PBE+D3(BJ) gives A-type La₂O₃ (+2% uniaxial strain along [0001]) a ΔE vs. the undeformed cell of 1.906 meV/atom and a uniaxial stress σ (positive in tension) of 1.882 GPa.

DFT (PBEsol) gives In6O (space group R-3m) a volume per atom of 30.4 A^3/atom.

DFT (PBE) predicts that Al₂NAs (space group R3m) (on the lattice of Al2NP) has an average nearest-neighbour interatomic distance of 2.027 Å and an average As-site bond length (4 nearest neighbors) of 2.329 Å.

PET-OMAD-S (machine-learned potential) predicts that Sn₂V (space group Fddd) (+1.6% uniaxial strain along [010]) has a ΔE vs. the undeformed cell of 2.003 meV/atom and a uniaxial stress σ (positive in tension) of 2.045 GPa.

PET-OMAD-S (machine-learned potential) gives Y₃Si₆N₁₁ (space group P4bm) (at 3 GPa) a volume per atom of 11.6 A^3/atom.

PET-MAD-S 1.6 (machine-learned potential) predicts that Ca₂Rb₃Cl₇ (space group I4/mmm) (+2% biaxial strain in the (110) plane, other dimensions held) has a ΔE vs. the undeformed cell of 3.678 meV/atom and a mean biaxial stress (tension positive) of 0.867 GPa.

DFT (r2SCAN) gives Ti3Co3SnSi2 (space group P-62m) (on the lattice of Ti3Co3GeSi2) an average nearest-neighbour interatomic distance of 2.349 Å and an average Sn-site bond length (9 nearest neighbors) of 2.560 Å.

LAK gives Cr₄S₃Se₃ (space group R3) (+1.6% uniaxial strain along [0001], other dimensions held) a highest spin moment of any atom of 2.990 μB.

PET-MAD-S 1.6 (machine-learned potential) predicts that Pb5S3Te2 (space group I4/mmm) (+0.75% biaxial strain in the (110) plane) has a ΔE vs. the undeformed cell of 1.248 meV/atom and a mean biaxial stress (tension positive) of 0.873 GPa.

DFT (PBEsol) gives B2 MnAu (space group Pm3̄m) (remark: not the ground state) a net magnetic moment μ of 2.07 Bohr magnetons per atom.

DFT (PBE) gives Ca₂PI (space group R3̄m) (+1.2% uniaxial strain along [11-20]) (remark: doubtful) an electron effective mass m* of 0.49 m_e.

MACE-MPA-0 (machine-learned potential) gives SnHfSi₂O₈ (space group I4̄m2) (-2.4% biaxial strain in the (001) plane) a ΔE vs. the undeformed cell of 14.66 meV/atom and a mean biaxial stress (tension positive) of -9.400 GPa.

DFT (PBE) gives GeTiO₄ (space group P4̄2₁m) a volume per atom of 10.2 A^3/atom.

DFT (PBEsol) predicts that Ti₂SrBaO₆ (space group R3m) (+0.75% biaxial strain in the (0001) plane) has a cell length a of 5.627 Å, a c of 13.67 Å, a density of 5.538 g/cm^3, an average nearest-neighbour interatomic distance of 2.060 Å, a minimum first-shell distance around Ba of 2.747 Å and a maximum distance from Ba to its first-shell neighbors of 2.850 Å.

DFT (PBE) gives Ag4I3Cl (space group Pm-3m) a density of 6.353 g/cm^3, an average nearest-neighbour interatomic distance of 3.025 Å, a cell length a of 6.051 Å and an average Ag-site bond length (6 nearest neighbors) of 3.025 Å.

r2SCAN+rVV10 gives SnMgSeTe (space group P6̄m2) (at 0.5 GPa) a DOS near E_F (about ±0.2 eV) of 0.515 states/eV per atom.